CdSnO3 (P21/m), -1.5% uniaxial strain along [010]; r²SCAN+D3(BJ) (remark: without LO-TO splitting); ω$_{max}$(Γ) 692 cm^-1
tungsten titanium oxide WTi$_{2}$O$_{6}$ (C2, #5); HSE06; highest spin magnetic moment among all atomic sites 0.773 Bohr magnetons
yttrium scandium gallium nitride Y$_{3}$Sc$_{2}$GaN$_{6}$ (P4/mmm, #123); HSE06; volume per atom 12.8 Å3/atom
cesium gold iodide Cs$_{2}$AuI (P4/mmm, #123); PBEsol; lowest q = 0 optical phonon frequency ν$_{opt}$ (minus sign if imaginary) 37.82 cm^-1; relative permittivity ε$_{r}$ (electronic contribution, averaged over directions) 4.325; isotropically averaged refractive index n(λ → ∞) 2.080; signed birefringence (n$_{ε}$ − n$_{ω}$) 0.000
intermetallic RuIr (P4/mmm, #123); LDA; volume per atom 13.5 Å3/atom
SrRu2BGe2 (P4/mmm); PET-OMAD-S (machine-learned potential); C$_{44}$ 66.89 GPa; ν (Hill average) 0.204; aggregate compressional wave velocity V$_{P}$ 5.716 km/s; transverse wave speed c$_{T}$ in a polycrystalline solid 3.486 km/s; Debye temperature (elastic) 453.4 K
AlCZr$_{2}$ MAX phase (P6$_{3}$/mmc, #194); HISS+SOC; DOS near E$_{F}$ (about ±0.2 eV) 0.235 states/eV per atom
intermetallic SrMgGa$_{4}$ (P$\bar{6}$m2, #187); HISS; bulk modulus B 49 GPa
potassium lithium hafnium selenide K$_{2}$Li$_{2}$HfSe$_{4}$ (C2/m, #12); WC; volume per atom 23.7 Å3/atom
potassium silver rhodium hydride K$_{2}$AgRhH$_{6}$ (P$\bar{3}$m1, #164); WC; C$_{33}$ 147.4 GPa; C$_{44}$ 4.35 GPa; ν (Hill average) 0.283
Pb4SSe3 (R-3m); PBEsol (remark: without LO-TO splitting); ω$_{max}$(Γ) 203 cm^-1
MgSiAs2 (Pna21); r²SCAN-L; m$_{h}$* (harmonic average over directions) 0.351 mₑ
strontium iron cobalt silicide SrFeCoSi$_{2}$ (I$\bar{4}$m2, #119), +2.25% (001) biaxial strain; HSE06; DOS near E$_{F}$ (about ±0.2 eV) 0.301 states/eV per atom; strain energy per atom 14.19 meV atom⁻¹; average in-plane stress (tensile positive) 5.908 GPa
intermetallic LiBaBi (P6$_{3}$/mmc, #194); PET-MAD-S 1.6 (machine-learned potential); C$_{44}$ 22.07 GPa; ν (Hill average) 0.179; aggregate compressional wave velocity V$_{P}$ 3.014 km/s; transverse wave speed c$_{T}$ in a polycrystalline solid 1.885 km/s; Debye temperature (elastic) 191.2 K
La2AuCu (P4/mmm); PBEsol; DOS near E$_{F}$ (about ±0.2 eV) 0.968 states/eV per atom; avg. Fermi velocity v$_{F}$ 4.084 10⁵ m/s; G$_{H}$ 19.59 GPa; Hill-averaged Young's modulus 53.35 GPa; C$_{11}$ 92.25 GPa; C$_{12}$ 55.42 GPa
Ba$_{3}$Se$_{2}$Te (P$\bar{3}$m1, #164); r²SCAN; bulk modulus B 35 GPa